MACE-MPA-0 (machine-learned potential) run on Li2SrOsO6 [Fm-3m, cubic] finished: ΔEf = -1.58 eV per atom
HSEsol+SOC run on YAu3P [I4mm] finished: cell volume per atom = 18.8 Å^3/atom
MS-PBEl run on beta-titanium tribromide [P6_3/mcm, hexagonal], at p = 3 GPa (remark: doubtful: the k-mesh, or the interpolation on it, may be too coarse) finished: total magnetic moment per atom = 0.04 μ_B/atom
HSE06 run on BaSr3O3 [R3m, rhombohedral] finished: highest Γ-point phonon frequency of the simulation cell = 348.9 cm^-1, energy of mixing ΔE_mix (reference states: Ba4O3 and Sr4O3, both in space group P-43m) = 8.097 meV/atom
PBEsol run on Ba2PbSnSe3S [Pm], -1% uniaxial strain along [001] finished: lattice parameter a = 7.679 Å, unit-cell parameter b = 4.419 Å, c-axis lattice parameter = 7.647 Å, density = 5.907 g cm⁻³, nearest-neighbor distance averaged over all atoms = 3.018 Å, distance from Se to its farthest first-shell neighbor = 3.260 Å
SevenNet-l3i5+D3(BJ) (machine-learned potential) run on InAlS3 [Cmc21] finished: incompressibility = 39 GPa
r²SCAN run on V2Sn [I4/mmm, tetragonal] finished: cell volume per atom = 15.7 Å^3/atom
r2SCAN+D3(BJ) run on HfTeSe [C2/m], -0.75% biaxial strain in the (100) plane finished: distance from Te to its farthest first-shell neighbor = 2.885 Å, strain perpendicular to the (100) plane = 0.340 %
PBEsol run on SrZnO2 (strontium zinc oxide) [R-3m, rhombohedral], (10-10) in-plane biaxial strain of +2%, no out-of-plane cell relaxation finished: minimum optical phonon frequency ω_min at the Γ point (imaginary modes negative) = 111.8 cm^-1, direction-averaged optical dielectric constant = 3.397, n∞ (orientational average) = 1.843
HISS run on BaScSiF [P4/nmm, tetragonal], (100) in-plane biaxial strain of +1.5%, no out-of-plane cell relaxation finished: theoretical energy gap = 1.51 eV
r2SCAN+D3(BJ) run on Al2N [R-3m, rhombohedral] finished: density of electronic states g(E) within roughly 0.2 eV on either side of the Fermi level = 0.152 states/eV per atom
DD-RSH-CAM run on Na4ZnP2 [R-3m] finished: theoretical energy gap = 2.02 eV
rVV10 run on TiMoSSe3 [P3m1, trigonal], biaxially strained by -0.8% in the (0001) plane finished: cell volume per atom = 21.0 Å^3/atom
HISS run on MgMn2HgTe4 [Pm, monoclinic] (remark: not the ground state) finished: maximum spin magnetic moment on a single atom = 4.705 μ_B
HSE06 run on ZrRhNiGa [F-43m] finished: minimum optical phonon frequency ω_min at the Γ point (imaginary modes negative) = 101.0 cm^-1
HSE06 run on Mo3Ir [Pm-3n], at 7.5 GPa finished: cell volume per atom = 14.7 Å^3/atom